{"formula": "Mg3RhIr2Ga3", "sg": "P-62m", "case": "193Ir Mössbauer spectrum", "xc": "r2SCAN", "Ir Mössbauer isomer shift with respect to iridium metal [mm/s]": 0.28}
{"formula": "tetragonal Sr₄PSe₂Cl", "sg": "I4/mmm, no. 139", "xc": "r2SCAN+rVV10", "d_NN(Sr–P) [Å]": 2.94, "d_NN(Sr–Cl) [Å]": 3.08, "d_NN(Sr–Se) [Å]": 3.09}
{"formula": "inverse Heusler Fe₂RuSi", "xc": "r2SCAN", "reflectivity at 450 nm [%]": 49, "reflectivity at 550 nm [%]": 65, "reflectivity at 633 nm [%]": 62, "reflectivity at 650 nm [%]": 59}
{"formula": "orthorhombic SiSe2", "sg": "Ibam", "xc": "r2SCAN+rVV10", "mean Bader charge on silicon atoms [e]": 2.25, "mean Bader charge on selenium atoms [e]": -1.12}
{"formula": "monoclinic RbKSb₂O₄", "sg": "C2, no. 5", "xc": "r2SCAN", "d_NN(Sb–O) [Å]": 1.97, "d_NN(K–O) [Å]": 2.72, "d_NN(Rb–O) [Å]": 2.77}
{"formula": "MnIr3Al2", "sg": "P4/mmm", "xc": "r2SCAN", "d_NN(Ir–Al) [Å]": 2.56, "d_NN(Mn–Ir) [Å]": 2.65}
{"formula": "rhombohedral Ca₄Ag₂ZnIn", "sg": "R3̄m, no. 166", "xc": "r2SCAN", "real part of the dielectric function at 633 nm": -4.6, "Im(ε) at 633 nm": 3.4}
{"formula": "orthorhombic C₃H₅NO₂SZn", "sg": "P2₁2₁2₁, no. 19", "xc": "r2SCAN+SOC", "energy separation of the spin-split valence bands [meV]": 0.00, "spin splitting Δ_CB [meV]": 2}
{"formula": "monoclinic Zr₂Rh₄Zn₃", "sg": "C2/m, no. 12", "xc": "r2SCAN", "DOS at the Fermi level [per eV per atom]": 0.42}
{"formula": "monoclinic Y₃Zn₂Ga₄", "sg": "C2/m, no. 12", "xc": "r2SCAN", "ΔH_f [eV/atom]": -0.69}
{"formula": "cubic EuPt₄In", "sg": "F4̄3m, no. 216", "xc": "r2SCAN", "In 5s PDOS per atom integrated over occupied states": 1.3, "DOS-weighted average of E − E_F over occupied In 5s states [eV]": -5.21, "In 5p PDOS per atom integrated over occupied states": 1.6, "DOS-weighted average of E − E_F over occupied In 5p states [eV]": -4.05}
{"formula": "C20H24Cl4N2O4Pd", "sg": "P-1", "xc": "r2SCAN+rVV10", "d_NN(H–Cl) [Å]": 2.18, "d_NN(Pd–Cl) [Å]": 2.31}
{"formula": "trigonal Na₁₄Mn₂O₉", "sg": "P3̄, no. 147", "xc": "r2SCAN+U", "m* of holes parallel to the (001) plane [mₑ]": 44, "hole effective mass along the c axis [mₑ]": 31}
{"formula": "trigonal BaAg₂Te₂", "sg": "P3̄m1, no. 164", "xc": "r2SCAN+rVV10", "electron effective mass for density of states calculations [mₑ]": 0.15, "electron effective density of states (Nc) at 300 K [per cm³]": 1.5e+18, "energy difference between the first and second conduction bands [eV]": 0.29, "hole mass [mₑ]": 0.43, "hole DOS mass m_dh [mₑ]": 0.81, "effective density of states in the valence band at 300 K [per cm³]": 1.8e+19}
{"formula": "hexagonal Mg₂NiGa", "sg": "P6₃/mmc, no. 194", "xc": "r2SCAN", "imaginary dielectric function ε_2 (interband only) at 0.5 eV": 26, "imaginary dielectric function ε_2 (interband only) at 0.75 eV": 31, "imaginary dielectric function ε_2 (interband only) at 1 eV": 15, "imaginary dielectric function ε_2 (interband only) at 1.25 eV": 14, "imaginary dielectric function ε_2 (interband only) at 1.5 eV": 25, "imaginary dielectric function ε_2 (interband only) at 2 eV": 21}
{"formula": "hexagonal RhZnIn", "sg": "P6̄2m, no. 189", "xc": "r2SCAN", "mean atomic volume [Å^3/atom]": 16.7}